Computed values

Compound	Symmetry	Case	Theory	Remark	Result
SrAgSeF(100)	P4/nmm	10.5 Å thick film	PBE	-	electron affinity 3.1 eV
Ca3MgOF6	Pmn21	-	PBEsol	-	ΔH_mix relative to Mg4OF6 (P42/nmc) and Ca4OF6 (P42/nmc) 24.13 meV per atom
BiI3-type vanadium(III) bromide	-	-	r2SCAN	-	total magnetic moment per atom 0.5 μ_B/atom
Hf3ZrO8	I-42m	neutral H interstitial, 24-atom cell	mBJ	doubtful	cell spin magnetic moment 0.031 μ_B; largest atomic spin magnetic moment 0.027 μ_B